the reaction CHCNH2* → CHCNH* + H* on Al/Cu-terminated η2-CuAl(001) (axes b < c < a) was studied in harmonic transition-state theory on r²SCAN+rVV10//rev-vdW-DF2 (remark: the same calculation in rev-vdW-DF2 missed its lab check on barriers), where its decadic logarithm of the forward rate coefficient in s⁻¹ at 200 °C equals -0.1, its decadic logarithm of the forward rate coefficient in s⁻¹ at 300 °C equals 2.2, its decadic logarithm of the forward rate coefficient in s⁻¹ at 400 °C equals 3.8, its log10 of the backward rate constant in site⁻¹ s⁻¹ at 300 °C and unit coverages equals 0.8 and its log10 of the reaction probability per gas-surface collision at 300 °C equals 0.0. The complex formed by a substitutional N impurity at the O site and a substitutional N impurity at the O site in rock-salt MgO (charge +2, D2h symmetry, local vibrational mode: the highest of 2, mainly a stretch of N-N) was studied in RPBE at r²SCAN's lattice (remark: its lab check passed, but had no case like this), where its mode frequency (harmonic) equals 1260 cm⁻¹. Within PBEsol ΔSCF on r²SCAN+rVV10 geometries, a surface Ni atom (bonded to 4 Si, and to Cl of the adsorbate; 0.2 Å above the adsorbate-free surface's top heavy atom) beside intact adsorbed AlMeCl2 on bare NiSi(010), in the setting Pnma, whose b is the shortest axis (coverage 0.89 per nm²) (remark: its lab check passed, but had no case like this; the thin slab distorts; the surface is metastable, as it has a lower form; at best metastable, as a reacted form is lower) is found to have a ΔBE(Ni 2p3/2) vs. the substrate peak of -0.82 eV. The reaction H2O(g) → OH* + H* (dissociative adsorption; OH goes to the Ge atom and H to the Sn atom) at the two atoms of one dimer (bare Ge and bare Sn) on clean Ge(001)-(2×1) surface (2.56 nm² supercell) was studied in transition-state theory on RPBE//r²SCAN+rVV10 (remark: r2SCAN+rVV10 missed its lab check on barriers), where its log10 of the reaction rate per free site in s⁻¹ from the gas at 1 Torr and 300 °C equals -6.7, its log10 of the reaction rate per free site in s⁻¹ from the gas at 1 Torr and 400 °C equals -5.3 and its log10 of the reaction rate per free site in s⁻¹ from the gas at 1 Torr and 500 °C equals -4.3. An ordered monolayer of the alcohol C18H38O (R-OH → RO* + ½ H2, R = octadecyl) on clean TiN(100) (3.2 molecules/nm², 2 per cell) was studied in rev-vdW-DF2, where its gauche defect count of the molecular tails equals 0 per cell, its mean number of adsorbate–substrate bonds equals 1 per molecule and its mean d(O_mol–Ti_surf) equals 1.85 Å. Within transition-state theory on r²SCAN+rVV10, the ligand transfer F* + SnCl4 → Cl* + SnFCl3, which hands Cl to a top Si atom (originally bonded to 3 O and 1 F) on non-crystalline SiO2 with 4.1 F atoms per square nanometre (1.45 nm² supercell) (remark: this method missed its lab check on barriers; one patch of a glass that a learned potential made; the surface is metastable, as it has a lower form) is found to have a log10 of the reaction rate per free site (s⁻¹) from the gas at 1 Torr and 150 °C of -11.8, a log10 of the reaction rate per free site (s⁻¹) from the gas at 1 Torr and 250 °C of -9.5, a log10 of the reaction rate per free site (s⁻¹) from the gas at 1 Torr and 350 °C of -7.9, a log10 of the first-order rate constant in s⁻¹ for reaction of the adsorbed reactant at 150 °C of -6.7, a log10 of the first-order rate constant in s⁻¹ for reaction of the adsorbed reactant at 250 °C of -3.2 and a log10 of the first-order rate constant in s⁻¹ for reaction of the adsorbed reactant at 350 °C of -0.9. The complex formed by a substitutional Cl impurity at the O site and F at an interstitial site in m-ZrO2 (lowest formation energy configuration for each q) was studied in DFT-r2SCAN (remark: not checked against measurements), where its defect relaxation volume for q = 0 equals 8.5 Å³, its slope of the defect formation energy versus biaxial strain in the (001) plane (tensile positive) for charge state 0 equals -121 meV/% and its strain derivative of the defect formation energy under uniaxial tension along [100], charge state 0 equals -6 meV/%. A Ga atom (bonded to 4 O; to 5 O without the defect; 3.54 Å from the defect) at interstitial H (charge -1; as a hydroxyl; nearest metals Ga at 2.4 Å, Ga at 2.5 Å, In at 2.6 Å, Ga at 2.7 Å and In at 2.9 Å) in amorphous phase of In-Ga-Zn-O with 2:3:1 cation stoichiometry was studied in HSE06 on r²SCAN geometries (remark: such values missed their lab check; a learned potential made the glass; it may ionize in a larger cell; metals trap two of the electrons, and in HSE06 such forms are almost never as stable as charge +1; the sign means little, as η is near 1), where its ⁷¹Ga quadrupole coupling constant (C_Q) equals 18.5 MHz. A substitutional Mn impurity at the Si site in 3C-SiC (F-43m, cubic) (spin state with total moment 3 μB for defect charge 0 and 4 μB for defect charge -1) was studied in r²SCAN + one-dimensional multiphonon theory with HSE06 coupling (remark: such values missed their lab check badly, and real capture can be far faster), where its direct MPE electron capture cross section at 300 K (initial charge 0) equals 1.5e-15 cm². Within DFT-r2SCAN, a Zn atom (bonded to 5 O; 3.17 Å from the defect) at an O vacancy holding one H (charge +1; as H on metal; the missing O was bonded to 1 In and 3 Zn; nearest metals Zn at 1.7 Å, Zn at 2.2 Å, In at 2.2 Å, Zn at 2.5 Å and Zn at 3.2 Å) in amorphous In-Zn mixed oxide with a molar In-to-Zn ratio of 1:3 (remark: not checked against measurements; a learned potential made the glass; without the cell's charged background, about 0.2 eV higher per unit of positive charge; with the core hole its sign may differ) is found to have a ΔE_B(Zn 1s, initial state) with respect to the pristine-film Zn average of -0.13 eV and a ΔE_B(Zn 1s, initial state) with respect to the same site in the defect-free cell of 0.06 eV. gaseous MnCp(CO)2(OH2) (name: aquadicarbonyl(cyclopentadienyl)manganese) was studied in G0W0@ωB97X-D3(BJ)//ωB97X-D3(BJ) (remark: not checked against measurements), where its binding energy of occupied level 19 counted down from the HOMO, degenerate levels counted once equals 20.0 eV, its binding energy of occupied level 20 counted down from the HOMO, degenerate levels counted once equals 22.5 eV, its binding energy of occupied level 21 counted down from the HOMO, degenerate levels counted once equals 27.0 eV and its binding energy of occupied level 22 counted down from the HOMO, degenerate levels counted once equals 33.5 eV. A C atom (in C8H24N4Ta; bonded to 3 H and N; C-N 1.45 Å; one of 2 alike) of the adsorbed product of the step Ta(NMe2)5 → Ta(NMe2)4* + NMe2* on bare (101) surface of anatase TiO2 (adsorbate coverage of 0.86 per nm²) was studied in r²SCAN ΔSCF on r²SCAN+rVV10 geometries (remark: not checked against measurements; the product may have lower forms), where its C 1s XPS binding-energy shift relative to C bonded to 3 H and N in gas-phase pentakis(dimethylamino)tantalum equals 0.83 eV, its initial-state part of the C 1s shift (relative to C bonded to 3 H and N in gaseous Ta(NMe2)5) equals 1.86 eV and its final-state (screening) part of the C 1s shift (relative to C bonded to 3 H and N in gaseous Ta(NMe2)5) equals -1.03 eV. the reaction Si2H6* → 2 SiH3* on Si-terminated TaSi2(10-12) precovered with 6.5 I per nm² (supercell area of 1.53 nm²) was studied in optB88-vdW//rev-vdW-DF2 (remark: the same calculation in rev-vdW-DF2 missed its lab check on clean surfaces' barriers; the surface itself rearranges; the layer rearranges into a higher form than its reference, and a lower one may exist; an adsorbed state may be short-lived; the search may have missed a lower arrangement of the layer; no saddle, and the path may rise further), where its peak energy of the proposed pathway relative to the adsorbed products at infinite separation equals 0.14 eV. Within RPBE//rev-vdW-DF2, the reaction SiBrCH3* → CH3* + SiBr* on W(110) (remark: not checked against measurements) is found to have a reaction energy relative to isolated adsorbed species, without coadsorbate interactions of -3.39 eV. Within DFT-r2SCAN, a substitutional Cu impurity at the B site in c-BN (spin state with total moment 3 μB for defect charge +1 and 2 μB for defect charge 0) (remark: such values missed their lab check) is found to have a photoluminescence linewidth at 0 K for recombination of a conduction-band electron with the defect in charge state +1 of 0.44 eV. F⁻-mediated splitting of Si(GeH3)(OH)2-GeH3 (SiGe model cluster) at its Si–Ge bond under aqueous conditions (extra explicit waters: 6, etchant: 1 M, mechanism: associative) was studied in ωB97M-V/SMD//B3LYP-D4 (remark: this method missed its lab check), where its E_el(reactant complex) − E_el(separated reactants) equals -63.3 kJ mol⁻¹, its ΔE_elec of TS1 (Si-F formation) vs. separated reactants equals -40.9 kJ mol⁻¹, its electronic energy of adduct IM1 with respect to the separated reactants equals -56.4 kJ mol⁻¹, its ΔE(TS2, Si–Ge cleavage) relative to separated reactants equals -40.1 kJ mol⁻¹, its electronic energy of the post-cleavage intermediate Int2 (new ligand on the central atom) relative to the separated-reactant asymptote equals -59.2 kJ mol⁻¹ and its relative electronic energy of TS3 (H transfer, separated reactants set to zero) equals -40.6 kJ mol⁻¹. Within RPBE on rescaled rev-vdW-DF2 geometries, Pd substituting for one Ru atom at a depth of 4.4 Å in Ru(10-11) (remark: the same calculation in rev-vdW-DF2 missed its lab check on pure metals) is found to have a formation energy of substitutional Pd on the Ru site (referenced to the elemental solids) of 0.54 eV. the reaction Ir(hfac)(CO)2* → Ir(CO)2* + hfac* on Ir(111) precovered with 7.4 Si per nm² (1.61 nm² cell, hfac: hexafluoroacetylacetonate) was studied in harmonic transition-state theory on rev-vdW-DF2 (remark: this method missed its lab check on clean surfaces' barriers; the surface itself rearranges; only an estimate, as no saddle converged; may be too fast, as any rise to the separated fragments isn't counted), where its decadic logarithm of the forward rate coefficient in s⁻¹ at 200 °C equals -1.6, its decadic logarithm of the forward rate coefficient in s⁻¹ at 300 °C equals 0.9 and its decadic logarithm of the forward rate coefficient in s⁻¹ at 400 °C equals 2.7. Within rev-vdW-DF2, AlCl3 adsorbed on Al-terminated RuAl(100) precovered with 2.5 Me-amd per nm² (1.61 nm² cell, Me-amd: N,N'-dimethylacetamidinate) (remark: this method missed its lab check on clean surfaces; the layer rearranges into a higher form than its reference, and a lower one may exist; the clean surface's cell may differ in width) is found to have a ΔΔE_ads vs. clean surface (positive = weaker binding) of 0.15 eV. gaseous CH2I2 (name: diiodomethane) was studied in binary-encounter-Bethe (BEB) theory on G0W0 levels//ωB97X-D3(BJ) (remark: not checked against measurements), where its total cross section for ionization by electron impact at 70 eV equals 13.7 Å², its total cross section for ionization by electron impact at 100 eV equals 12.5 Å², its total cross section for ionization by electron impact at 200 eV equals 9.15 Å², its total cross section for ionization by electron impact at 500 eV equals 5.04 Å² and its total cross section for ionization by electron impact at 1000 eV equals 2.97 Å². Within optB88-vdW//rev-vdW-DF2, the reaction cyclo[C(CH3)(SiH)CHCHCHCH]* → cyclo[C(CH3)(Si)CHCHCHCH]* + H* on Si-terminated ZrSi2(021) (axes c < a < b) (remark: not checked against measurements) is found to have a reaction energy relative to isolated adsorbed species, without coadsorbate interactions of -0.55 eV. gaseous MoCl5(NiPr2) (name: pentachloro(diisopropylamido)molybdenum) was studied in ωB97X-D3(BJ), where its zero-point vibrational energy (ZPVE) equals 5.567 eV. the first transition state in the aqueous cleavage of the Mo-O bond of MoO2(OH)-OMoO2OH (a cluster model of MoO3) by H3PO4 (2 further explicit waters, etchant at 1 mol/L, a path on which the metal first binds the new group; at this point: Mo-O forms and H transfer) was studied in ωB97M-V/SMD//B3LYP-D4, where its Wiberg bond order (WBO) of the molybdenum–oxygen bond to the leaving group equals 0.61, its q_IAO(central Mo) equals 1.88 e, its IAO partial charge of the leaving oxygen atom equals -0.76 e and its Wiberg bond index of the forming Mo–O bond equals 0.13. Within ωB97M-V//r²SCAN+rVV10, the ligand transfer F* + TiCl4 → Cl* + TiFCl3, which hands Cl to a top Ga atom (originally bonded to 3 F and 2 O; already with 1 Cl in place of as many F) on fluorinated β-Ga2O3(010), with 11.6 F per nm² (1.37 nm² cell) (remark: not checked against measurements; the surface is metastable, as it has a lower form) is found to have a relative energy of the most stable bound configuration found, referenced to the separated reactants of -2.03 eV.